C_i near the a-HfO₂/a-InGaZn₄O₇ interface, 4.5 Å into the amorphous InGaZn4O7 from interface 2, bonded to 3 O at charge +4, bonded to 1 Ga + 2 O at charge +2, Fermi level at the VBM of amorphous InGaZn4O7, against graphite / DFT-HSE06 (remark: one site in one model; includes a wider rearrangement of the stack; the defect moves or rebonds away from this site; not converged with the cell's size; not checked against measurements) / defect formation energy E_f for q = +3: -5.62 eV
SiF on the Si-terminated ZrSi₂(021) surface (axes c < a < b) / RPBE//rev-vdW-DF2 (remark: the same calculation in rev-vdW-DF2 missed its lab check) / formation energy E_f with respect to gaseous HF, SiH₄ and H₂: -1.58 eV
AlH(iPr-amd) adsorbed on Al/Cu-terminated η2-CuAl(001) (axes b < c < a), iPr-amd: N,N'-diisopropylacetamidinate / optB88-vdW//rev-vdW-DF2 (remark: the same calculation in rev-vdW-DF2 missed its lab check) / ΔEf [Al(s), CH₄(g), NH₃(g), H₂(g) reference]: 3.75 eV
Zr(N(CH3)2)Cp adsorbed on Al-terminated D023-ZrAl3(110) / rev-vdW-DF2 (remark: this method missed its lab check) / ΔEf [Zr(s), CH₄(g), NH₃(g), H₂(g) reference]: 4.08 eV
Al(C2H5)3I adsorbed on Al/Cu-terminated θ-CuAl2(101) / optB88-vdW//rev-vdW-DF2 (remark: the same calculation in rev-vdW-DF2 missed its lab check) / ΔEf [Al(s), CH₄(g), HI(g), H₂(g) reference]: 1.53 eV
O_i near the a-SiO₂/1L-MoS₂ interface, 0.2 Å into the monolayer MoS2 from interface 1, bonded to 1 S at charge 0, bonded to 1 S at charge -2, Fermi level at the VBM of monolayer MoS2, against O2 molecules / HSE06+D3(BJ) (remark: one site in one model; a charge may be bound only by the small cell; not checked against measurements) / defect formation energy E_f for q = -1: 1.47 eV
atomic C adsorbed on Ir(111) precovered with 9.7 O per nm², 1.03 nm² cell / optB88-vdW//rev-vdW-DF2 (remark: the same calculation in rev-vdW-DF2 missed its lab check on clean surfaces; the layer rearranges into a higher form than its reference, and a lower one may exist; the search may have missed a lower arrangement of the layer) / formation energy referenced to gas-phase CH₄ and H₂: 3.20 eV / change in adsorption energy relative to the clean surface (positive = weaker binding): 1.74 eV
O_i near the a-SiO₂/a-InGaZnO₄ interface, amorphous InGaZnO₄ layer, 3.7 Å away from interface 1, bonded to 1 oxygen when the charge is +2, and to 2 gallium and 1 indium when it is -2, Fermi level at the top of the valence band of amorphous InGaZnO₄, with respect to O₂ molecules / HISS (remark: one site in one model; includes a wider rearrangement of the stack; not converged with the cell's size; its depth differs with its charge; not checked against measurements) / defect formation energy E_f for q = +2: -2.99 eV / defect formation energy E_f for q = -2: 6.01 eV
PF₃-precovered (1.8 nm⁻²), Si-terminated CoSi₂(111) with adsorbed SiH₃SiHSiH₃, cell cross-section 1.12 nm^2 / r²SCAN+rVV10//rev-vdW-DF2 (remark: the same calculation in rev-vdW-DF2 missed its lab check on clean surfaces; an adsorbed state may be short-lived) / formation energy referenced to gas-phase SiH₄ and H₂: -1.22 eV
CH₃C(CH₂)(CH₃)NH₂* on Pt(111) / rev-vdW-DF2 (remark: this method missed its lab check) / formation energy E_f with respect to gaseous CH₄, NH₃ and H₂: 1.43 eV
Pt(PF₃) on the Si-terminated PtSi(011) surface (axes b < a < c) with a precoverage of 10.1 Si per nm², cell cross-section 1.58 nm^2 / RPBE//rev-vdW-DF2 (remark: the same calculation in rev-vdW-DF2 missed its lab check on clean surfaces) / ΔEf [Pt(s), HF(g), PH₃(g), H₂(g) reference]: -2.84 eV / change in adsorption energy relative to the clean surface (positive = weaker binding): -0.46 eV
SiH₃SiH₂SiH₂ adsorbed on a silicon-terminated TaSi₂(10-12) slab precovered with 9.2 chlorine atoms per nm², cell cross-section 1.53 nm^2 / r²SCAN+rVV10//rev-vdW-DF2 (remark: the same calculation in rev-vdW-DF2 missed its lab check on clean surfaces; the surface itself rearranges; the layer rearranges into a higher form than its reference, and a lower one may exist; the layer has a lower arrangement that the search missed; may include a further rebuilding of the surface; the layer is metastable) / formation energy referenced to gas-phase SiH₄ and H₂: 0.65 eV
COOH on the Si/Ti-terminated (0001) surface of Ti₅Si₃ / r²SCAN+rVV10//rev-vdW-DF2 (remark: the same calculation in rev-vdW-DF2 missed its lab check; run without spin, with rev-vdW-DF2's change with spin added; the program warned about an electronic state) / formation energy E_f with respect to gaseous H₂O, CH₄ and H₂: 0.18 eV
Ni(CH3N(CH3)CH2C(CH3)O)(dmap) adsorbed on Al-terminated Ni2Al3(10-11), dmap: 1-dimethylamino-2-propoxide / rev-vdW-DF2 (remark: this method missed its lab check; a bond is so stretched that an adsorbate may be little more than its pieces) / E_form (ref. Ni(s), CH₄(g), H₂O(g), NH₃(g), H₂(g)): 5.07 eV
interstitial O near the interface of amorphous HfO2 on amorphous InGa3Zn2O8, 1.0 Å into the amorphous InGa3Zn2O8 from interface 2, bonded to 1 Hf + 1 In + 2 O at charge +2, bonded to 2 Hf + 1 In at charge -2, Fermi level at the VBM of amorphous InGa3Zn2O8, against O2 molecules / DFT-HSE06 (remark: one site in one model; the defect moves or rebonds away from this site; not converged with the cell's size; not checked against measurements) / defect formation energy E_f for q = -2: 4.88 eV
single O₂ molecule in an interstitial position in amorphous 2:1 In-Zn oxide, at a site beside a void where it rests at charge 0 as a triplet O2 molecule, with O bonded to Zn at 2.45 Å, and O bonded to In at 2.59 Å, Fermi level at the conduction band minimum, against O2 gas / HISS (remark: a learned potential made the glass; not checked against measurements, and a related check on crystals missed; without dispersion; one site in one model; includes a lasting rearrangement of the glass) / E^f (q = -1): 0.47 eV
SiH3SiH2 adsorbed on Si-terminated Mo3Si(110) precovered with 3.7 PF3 per nm², 1.35 nm² cell / optB88-vdW//rev-vdW-DF2 (remark: the same calculation in rev-vdW-DF2 missed its lab check on clean surfaces; the layer rearranges into a higher form than its reference, and a lower one may exist) / formation energy referenced to gas-phase SiH₄ and H₂: -0.96 eV
amorphous indium gallium zinc oxide (In:Ga:Zn = 1:1:2 in atomic ratio) with interstitial chlorine, at a site hosting a chloride anion at q = -1, Cl coordinated to two Zn (2.34 Å, 2.38 Å), EF = EC, ½Cl₂ reference / HSE06 (relaxed in HSE06) (remark: a learned potential made the glass; not checked against measurements; one site in one model) / E^f (q = -1): -1.68 eV
cyclo[C(CC)CHCHCHCH] adsorbed on Mo(110) precovered with 10.7 O per nm², 1.12 nm² cell / RPBE//rev-vdW-DF2 (remark: the same calculation in rev-vdW-DF2 missed its lab check on clean surfaces; the layer rearranges into a higher form than its reference, and a lower one may exist; the layer has a lower arrangement that the search missed) / formation energy referenced to gas-phase CH₄ and H₂: 11.16 eV / change in adsorption energy relative to the clean surface (positive = weaker binding): 2.99 eV
CCHCHCHC on the Al/Ru-terminated (110) surface of RuAl / optB88-vdW//rev-vdW-DF2 (remark: the same calculation in rev-vdW-DF2 missed its lab check) / formation energy referenced to gas-phase CH₄ and H₂: 4.67 eV
CH₂CHCH adsorbed on a MnP-type RhSi(011) slab (axes b < a < c), Si-terminated and precovered with 10.1 Si per nm², cell cross-section 1.58 nm^2 / RPBE//rev-vdW-DF2 (remark: the same calculation in rev-vdW-DF2 missed its lab check on clean surfaces; the search may have missed a lower arrangement of the layer) / formation energy referenced to gas-phase CH₄ and H₂: 3.30 eV / change in adsorption energy relative to the clean surface (positive = weaker binding): -0.21 eV
fluorine substituting for oxygen in amorphous indium gallium oxide with In:Ga = 1:1, at an O site with original bond lengths of 1.84 and 1.84 Å (Ga–O) and 2.18 Å (In–O), EF at the CBM, relative to ½F₂ and ½O₂ / HISS (remark: a learned potential made the glass; not checked against measurements; one site in one model; includes a lasting rearrangement of the glass) / E^f (q = +1): -0.04 eV
O at an interstitial site near the interface between (11-20)-oriented 4H-SiC and its SiO₂ overlayer, 3.5 Å into the amorphous SiO2 from interface 1, bonded to 1 O + 1 Si at charge +1, bonded to 2 Si at charge -2, Fermi level at the VBM of 4H-SiC, against O2 molecules / DFT-HSE06 (remark: one site in one model; not converged with the cell's size; not checked against measurements) / defect formation energy E_f for q = +1: 2.61 eV / defect formation energy E_f for q = 0: 1.56 eV
Ni(CH3CH(CH2)NCHCHNCH(CH3)CH3)(iPr-dad) adsorbed on Al-terminated NiAl(100), iPr-dad: 1,4-diisopropyl-1,4-diazabutadiene / rev-vdW-DF2 (remark: this method missed its lab check) / ΔEf [Ni(s), CH₄(g), NH₃(g), H₂(g) reference]: 9.48 eV
Al(N(CH3)2) adsorbed on Al/Rh-terminated RhAl(110) precovered with 5.9 P per nm², cell cross-section 1.01 nm^2 / r²SCAN+rVV10//rev-vdW-DF2 (remark: the same calculation in rev-vdW-DF2 missed its lab check on clean surfaces; the surface itself rearranges) / ΔEf [Al(s), CH₄(g), NH₃(g), H₂(g) reference]: -0.45 eV / change in adsorption energy relative to the clean surface (positive = weaker binding): -0.53 eV
Si-for-C substitution in the near-interface region of the Al₂O₃/4H-SiC(0001) stack, 0.5 Å into the 4H-SiC from interface 2, the C face, (000-1), of 4H-SiC against Al2O3, at a site bonded to 1 O + 3 Si, Fermi level at the VBM of 4H-SiC, against Si and graphite / HISS (remark: one site in one model; not converged with the cell's size; not checked against measurements) / defect formation energy E_f for q = +1: 0.24 eV
near-interfacial oxygen vacancy in the SiO₂/Ge(001) system, 0.4 Å into the Ge from interface 2, at a site bonded to 2 Ge, Fermi level at the VBM of Ge, against O2 molecules / DFT-r2SCAN (remark: one site in one model; not checked against measurements) / defect formation energy E_f for q = 0: 2.86 eV / defect formation energy E_f for q = -1: 4.33 eV / defect formation energy E_f for q = -2: 4.55 eV
atomic Si on Rh(100) / r²SCAN+rVV10//rev-vdW-DF2 (remark: the same calculation in rev-vdW-DF2 missed its lab check) / formation energy referenced to gas-phase SiH₄ and H₂: -2.42 eV
a Si vacancy near the interface of Hf0.5Zr0.5O2/SiO2 on Si(001), 7.2 Å into the Si from interface 1, the upper (001) face of Si against SiO2, at a site bonded to 4 Si, Fermi level at the VBM of Si, against Si / DFT-HSE06 (remark: one site in one model; a nearby site is lower; a lower state of another sort isn't counted; not checked against measurements) / defect formation energy E_f for q = +2: 4.08 eV / defect formation energy E_f for q = +1: 3.97 eV / defect formation energy E_f for q = 0: 4.21 eV
V_Ge center in the near-interface region of SiO₂-on-Si₀.₅Ge₀.₅(001) with Si₀.₅Ge₀.₅ strained in plane to Si, interface 2, 9.1 Å into the Si₀.₅Ge₀.₅, site coordinated by 2 Ge and 2 Si, Fermi level at the valence-band maximum of Si₀.₅Ge₀.₅, relative to Ge / HISS (remark: one site in one model; not converged with the cell's size; not checked against measurements) / defect formation energy E_f for q = -1: 4.45 eV
CH₃CCH₃/MoSi₂(110) (tetragonal phase, Mo/Si-terminated) / rev-vdW-DF2 (remark: this method missed its lab check) / formation energy referenced to gas-phase CH₄ and H₂: 1.80 eV
SiF* on Si-terminated tetragonal WSi₂(112) precovered with 16.9 Si*/nm², cell cross-section 1.24 nm^2 / rev-vdW-DF2 (remark: this method missed its lab check on clean surfaces; the surface itself rearranges; the layer rearranges into a lower form than its reference) / formation energy E_f with respect to gaseous HF, SiH₄ and H₂: -1.98 eV / change in adsorption energy relative to the clean surface (positive = weaker binding): -0.69 eV